Crystal	System	Theory	Remark	Energy of dissociation at 0 K [eV]
gas-phase dissociation HfMeF3⁺ → HfF3 + CH3⁺	-	ωB97M-V//ωB97X-D3(BJ)	not checked against measurements	3.20
gas-phase dissociation YHEt2⁺ (rearranged) → YHEt + C2H5⁺	-	ωB97M-V//ωB97X-D3(BJ)	not checked against measurements	3.58
reaction PO⁺(g) → P⁺(g) + O(g)	-	ωB97M-V//ωB97X-D3(BJ)	not checked against measurements	8.18
gas-phase dissociation IrH(chd)⁺ → Ir(chd) + H⁺	chd: 1,3-cyclohexadiene	ωB97M-V//ωB97X-D3(BJ)	not checked against measurements	9.72
gas-phase elimination of atomic chlorine from HfOCl₂⁺ yielding HfOCl⁺	-	ωB97M-V//ωB97X-D3(BJ)	not checked against measurements	2.39
dissociation of SrI₂⁻ into SrI⁻ and I in the gas phase	-	ωB97M-V//ωB97X-D3(BJ)	not checked against measurements	3.54
gas-phase dissociation SiCl(OMe)3⁻ → Si(OMe)3⁻ + Cl	-	ωB97M-V//ωB97X-D3(BJ)	not checked against measurements; the ion is at best metastable	2.94
O⁻ formation from gas-phase MoOCl(NH₂)⁻ by neutral loss of MoCl(NH₂)	-	ωB97M-V//ωB97X-D3(BJ)	not checked against measurements	6.52
gas-phase elimination of atomic chlorine from ZnCl₂⁺ yielding ZnCl⁺	-	ωB97M-V//ωB97X-D3(BJ)	not checked against measurements	1.54
gas-phase dissociation TiCl3(NEtMe)⁺ → TiCl2(NEtMe) + Cl⁺	-	ωB97M-V//ωB97X-D3(BJ)	not checked against measurements; the ion is at best metastable	8.31
removal of one neutral PH₃ fragment from the free Mo(CO)₃(PH₃)⁻ ion to leave Mo(CO)₃⁻	-	ωB97M-V//ωB97X-D3(BJ)	not checked against measurements	1.19
O⁻ formation from gas-phase IrO₂(OH)⁻ by neutral loss of IrO(OH)	-	ωB97M-V//ωB97X-D3(BJ)	not checked against measurements	5.17